DFT results

We ran r2SCAN+rVV10 on a single Cl$_2$ molecule on suspended graphene with a one-ring hexavacancy whose 6 edge carbons are substituted by oxygen (transition-state structure for through-plane transport) and found that its highest harmonic vibrational frequency of the guest (sheet fixed) is 556 cm⁻¹, its harmonic frequency of the adsorbate's 2nd highest mode (frozen substrate) is 192 cm⁻¹ and its ω$_{harm}$ of the guest (3rd highest mode, frozen sheet) is 190 cm⁻¹.